DFT results

compound & case & method & remark & mean adsorption energy per O atom (O taken from gaseous H2O minus H2, negative if exothermic) [eV] \\
\hline
layer of atomic O on the Al/Ni-terminated NiAl(110) surface & O at a coverage of 10.0 × 10¹⁸ atoms m⁻² & RPBE on rescaled rev-vdW-DF2 geometries & the same calculation in rev-vdW-DF2 missed its lab check on pure metals & -0.69 \\
a layer of atomic O on the Al-terminated θ-CuAl2(001) surface & 5.5 O atoms/nm² & r2SCAN+rVV10 on rescaled rev-vdW-DF2 geometries & the same calculation in rev-vdW-DF2 missed its lab check on pure metals & -2.51 \\